Calculated properties

Sc₉Ti₃N₁₃(21-31) (R3) / r2SCAN / surface energy γ: 1.49 J/m^2